According to r²SCAN on HSE06 geometries, Ga on the Al site paired with La on the Al site in corundum (aluminum oxide) (charge +1, spin 1/2, about C1 symmetry, nucleus: Al with 6 O at 1.85 to 1.98 Å, 1.87 Å from the atom with the most spin) has a quadrupole coupling eQVzz/h of ²⁷Al of -2.32 MHz and a net spin on the atom (in its Voronoi cell) of -0.005 electrons.
At the HSE06 hybrid DFT level, Mg on the Al site paired with a H interstitial in wurtzite aluminum nitride [#186] (charge +1, spin 1/2, about Cs symmetry, nucleus: Al with 4 N at 1.87 to 1.91 Å, 1.91 Å from the atom with the most spin) shows a quadrupole coupling eQVzz/h of ²⁷Al of 5.10 MHz, a field-gradient asymmetry η of 0.14, a net spin on the atom (in its Voronoi cell) of -0.001 electrons, a net s spin on the atom (in its PAW sphere) of -0.003 electrons, a net p spin on the atom (in its PAW sphere) of -0.003 electrons and a net d spin on the atom (in its PAW sphere) of 0.005 electrons.